formula	system	theory	remark	(+1/0) charge transition level above the VBM of GaN [eV]
near-interface Ga dangling bond (3 × N back bonds) with CH3 added, Si3N4 on polar GaN faces	in the GaN, 0.6 Å away from interface 1 with Si3N4, gallium face (0001)	HISS	one site in one model; a metastable level in HSE06; the glass itself may hold the carrier; a lower structure may be missing; the carrier is trapped on other atoms nearby; its depth differs with its charge; the same calculation in HSE06 missed its lab check	0.83